Computed values

- Co2N2Na [P-3m1]: DFT (r2SCAN) formation energy 0.02 eV per atom
- As4BaGa2La2 [P-1]: DFT (r2SCAN) formation energy -1.23 eV per atom
- Al5Ni6Zr2 [Pm-3]: revTPSS V/N 13.3 Å³/atom
- Ni3O6Os [R3]: r2SCAN+U magnetic moment 0.00 μB per atom
- BaHfO6W [P-1]: DFT (r2SCAN) calculated density 6.84 g cm⁻³, energy relative to competing phases 42 meV per atom, cohesive energy 6.85 eV per atom
- CF7Ti [I4/mmm]: r2SCAN+U+rVV10 calculated energy band gap 1.08 eV
- Sr3SnO4 [I-43m]: DFT (r2SCAN) calculated energy band gap 2.01 eV
- barium monoferrite (BaFe2S4) [I4/m]: DFT (r2SCAN) calculated density 3.90 g cm⁻³, energy relative to competing phases 9 meV per atom, cohesive energy 4.48 eV per atom
- Ag3AsSn6 [R3m]: DFT (r2SCAN) magnetic moment 0.00 μB per atom
- CrAgAl2 [P4/mmm]: DFT (r2SCAN) formation energy -0.10 eV per atom
- B3LuO6 [Pca21], no spin: DFT (r2SCAN) V/N 8.5 Å³/atom
- NiGe2O5 [Cm]: r2SCAN+U formation energy -1.72 eV per atom